Calculated properties

* homolytic cleavage of the Zn–I bond in gaseous ZnI: r²SCAN-D4//ωB97X-D3(BJ) (remark: not checked against measurements) bond cleavage energy at 0 K 1.30 eV
* gas-phase dissociation SiH2(NHtBu)2 → SiH(NHtBu)2 + H: ωB97M-V//ωB97X-D3(BJ) (remark: not checked against measurements) bond cleavage energy at 0 K 4.02 eV
* splitting of a free Co(O)H molecule into neutral CoH and O fragments: r²SCAN-D4//ωB97X-D3(BJ) (remark: not checked against measurements) bond cleavage energy at 0 K 4.42 eV
* gas-phase dissociation Se(SiMe3)2 → Se(SiMe3) + SiMe3: ωB97M-V//ωB97X-D3(BJ) (remark: not checked against measurements) bond cleavage energy at 0 K 3.59 eV
* splitting of a free Si(CF3)Cl3 molecule into neutral Si(CF3)Cl2 and Cl fragments: CCSD(T)//ωB97X-D3(BJ) (remark: not checked against measurements) bond cleavage energy at 0 K 4.75 eV
* homolytic cleavage of the Ta–S bond in gaseous TaS: CCSD(T)//ωB97X-D3(BJ) (remark: not checked against measurements; some of this molecule's thresholds have a large triples correction; includes a large, rough spin-orbit shift; a ground state's spin is unsure; an atom's spin-orbit lowering may be too small) bond cleavage energy at 0 K 5.48 eV
* the gas-phase dissociation ZnMe(OSiMe3) → ZnMe + OSiMe3: B2GP-PLYP-D3(BJ)//ωB97X-D3(BJ) (remark: not checked against measurements) bond cleavage energy at 0 K 4.70 eV
* gas-phase dissociation ScH(OMe)2 → ScH(OMe) + OCH3: CCSD(T)//ωB97X-D3(BJ) (remark: not checked against measurements) bond cleavage energy at 0 K 5.29 eV
* the gas-phase dissociation MoPhCl5 → MoPhCl4 + Cl: B2GP-PLYP-D3(BJ)//ωB97X-D3(BJ) (remark: not checked against measurements) bond cleavage energy at 0 K 1.43 eV
* splitting of a free CHCl2Br molecule into neutral CHCl2 and Br fragments: r²SCAN-D4//ωB97X-D3(BJ) (remark: not checked against measurements) bond cleavage energy at 0 K 2.35 eV
* reaction Mo(CO)6(g) → Mo(CO)5(g) + CO(g): r²SCAN-D4//ωB97X-D3(BJ) (remark: not checked against measurements) bond cleavage energy at 0 K 1.75 eV
* homolytic cleavage of the Sr–O bond in gaseous SrO: CCSD(T)//ωB97X-D3(BJ) (remark: not checked against measurements) bond cleavage energy at 0 K 4.11 eV
* gas-phase dissociation SnCl4(thf) → SnCl4 + THF, thf: tetrahydrofuran: B2GP-PLYP-D3(BJ)//ωB97X-D3(BJ) (remark: not checked against measurements) bond cleavage energy at 0 K 0.61 eV
* gas-phase dissociation TaCl4(OPh) → TaCl4 + OPh: r²SCAN-D4//ωB97X-D3(BJ) (remark: not checked against measurements) bond cleavage energy at 0 K 3.28 eV
* the gas-phase dissociation GaCl(NH3) → GaCl + NH3: CCSD(T)//ωB97X-D3(BJ) (remark: not checked against measurements) bond cleavage energy at 0 K 0.36 eV
* splitting of a free IF2 molecule into neutral IF and F fragments: ωB97M-V//ωB97X-D3(BJ) (remark: not checked against measurements) bond cleavage energy at 0 K 2.05 eV
* gas-phase dissociation c-C3F6O → C2F3O (SMILES F[C]1OC1(F)F) + CF3, parent molecule: hexafluoropropylene oxide: CCSD(T)//ωB97X-D3(BJ) (remark: not checked against measurements) bond cleavage energy at 0 K 4.25 eV
* gas-phase dissociation Cr(acac) → Cr + acac, acac: acetylacetonato: ωB97M-V//ωB97X-D3(BJ) (remark: not checked against measurements) bond cleavage energy at 0 K 3.49 eV
* splitting of a free CF3CF2CH3 molecule into neutral CH3CFCF3 and F fragments, parent molecule: 1,1,1,2,2-pentafluoropropane: r²SCAN-D4//ωB97X-D3(BJ) (remark: not checked against measurements) bond cleavage energy at 0 K 4.91 eV
* gas-phase dissociation AlH(OMe)2 → AlH(OMe) + OCH3: PBE0-D3(BJ)//ωB97X-D3(BJ) (remark: not checked against measurements) bond cleavage energy at 0 K 4.61 eV
* the gas-phase dissociation HfCl3(NSi2H6) → HfCl2(NSi2H6) + Cl: r²SCAN-D4//ωB97X-D3(BJ) (remark: not checked against measurements) bond cleavage energy at 0 K 5.28 eV
* the gas-phase dissociation Se(iPr)2 → Se(iPr) + iPr: PBE0-D3(BJ)//ωB97X-D3(BJ) (remark: not checked against measurements) bond cleavage energy at 0 K 2.45 eV
* gas-phase dissociation Ge(OH)(acac) → Ge(OH) + acac, acac: acetylacetonato: ωB97M-V//ωB97X-D3(BJ) (remark: not checked against measurements) bond cleavage energy at 0 K 4.05 eV
* the gas-phase dissociation MoF3Cl → MoF3 + Cl: PBE0-D3(BJ)//ωB97X-D3(BJ) (remark: not checked against measurements) bond cleavage energy at 0 K 3.32 eV
* gas-phase dissociation NiCl2(OMe2) → NiCl2 + Me2O: PBE0-D3(BJ)//ωB97X-D3(BJ) (remark: not checked against measurements) bond cleavage energy at 0 K 0.85 eV
* splitting of a free SiFI2 molecule into neutral SiFI and I fragments: CCSD(T)//ωB97X-D3(BJ) (remark: not checked against measurements) bond cleavage energy at 0 K 1.31 eV
* gas-phase dissociation GaBr3(thf) → GaBr2(thf) + Br, thf: tetrahydrofuran: ωB97M-V//ωB97X-D3(BJ) (remark: not checked against measurements) bond cleavage energy at 0 K 3.76 eV
* the gas-phase dissociation AlMe2(SiMe3) → AlMe2 + SiMe3: r²SCAN-D4//ωB97X-D3(BJ) (remark: not checked against measurements) bond cleavage energy at 0 K 2.69 eV
* gas-phase dissociation SnH(OMe)2 → SnH(OMe) + OCH3: PBE0-D3(BJ)//ωB97X-D3(BJ) (remark: not checked against measurements) bond cleavage energy at 0 K 1.68 eV
* gas-phase dissociation Si(CH2Ph)(OMe)3 → Si(CH2Ph)(OMe)2 + OCH3: B2GP-PLYP-D3(BJ)//ωB97X-D3(BJ) (remark: not checked against measurements) bond cleavage energy at 0 K 5.22 eV
* gas-phase dissociation HfCl3(OSiMe3) → HfCl2(OSiMe3) + Cl: PBE0-D3(BJ)//ωB97X-D3(BJ) (remark: not checked against measurements) bond cleavage energy at 0 K 5.27 eV
* the gas-phase dissociation Ti(C5Me5)(OMe) → Ti(OMe) + C5Me5: r²SCAN-D4//ωB97X-D3(BJ) (remark: not checked against measurements; a ground state's spin is unsure) bond cleavage energy at 0 K 4.18 eV